With LAK, we obtain for C26H10F2N4S2 (P-1) a me* of 1.63 m0.
Calculations on dry ice (CO₂) (uniaxial strain ε = -1.5% along [110]) with HLE17 yield a me* of 0.83 m0.
Calculations on trigonal KAg₃CdC₆N₆ (P312) ((0001)-plane biaxial strain: +1.5%, cell clamped out of plane) with MS1 yield a me* of 0.64 m0.
With PBEsol, we obtain for orthorhombic SrZrO₃ (Cmcm) (under an applied pressure of 5 GPa) a me* of 0.60 m0.
With HSE06, we obtain for tetragonal NaCu₂InTiSe₄ (P4̄2m) a me* of 0.72 m0.
With r2SCAN+D3(BJ), we obtain for orthorhombic AuNCO (Cmcm) (under an applied pressure of 8 GPa) (remark: doubtful) a me* of 0.18 m0.
Calculations on Sr2TaNO3 (Immm) (at 8 GPa) with BEEF-vdW (remark: doubtful) yield a me* of 0.26 m0.
Calculations on K2Ge2F4ICl (Pm) with PBEsol (remark: doubtful) yield a me* of 0.47 m0.
Calculations on trigonal ZrSe₂O₆ (P3̄m1) (-1.5% (0001) biaxial strain) with r2SCAN+D3(BJ) yield a me* of 0.89 m0.
Calculations on tetragonal CuCd₂GaS₄ (I4̄2m) (uniaxial strain ε = -1% along [001]) with HSE06 yield a me* of 0.18 m0.
With r2SCAN+D3(BJ), we obtain for triclinic C₂H₁₈CdN₂O₁₂S₂ (P1̄) (under an applied pressure of 0.5 GPa) a me* of 0.83 m0.
With HSE06+D3(BJ), we obtain for C20H10N2 (P-1) a me* of 3.18 m0.
With HSE06+D3, we obtain for C6H3Cl3 (C2/c) a me* of 4.33 m0.
With PBEsol, we obtain for trigonal KPtO₆I (P312) (remark: doubtful) a me* of 1.22 m0.
Calculations on cubic BaS (Pm3̄m) (under an applied pressure of 6 GPa) with LDA yield a me* of 0.31 m0.
Calculations on InSiGe2C3N (Pm) with r2SCAN yield a me* of 0.35 m0.